Calculated properties

Li2 Mg1 Sn2 Te4 [No. 166] was studied in r2SCAN+rVV10, where its bulk modulus B_0 equals 41 GPa. Within r²SCAN, Ba5Pd4S [Immm] is found to have a bulk modulus B_0 of 35 GPa. MoO2F2 [Fmm2] was studied in r2SCAN+rVV10, where its bulk modulus B_0 equals 41 GPa. K3SrHf2W2O12 [P-4m2] was studied in r2SCAN+rVV10, where its bulk modulus B_0 equals 196 GPa.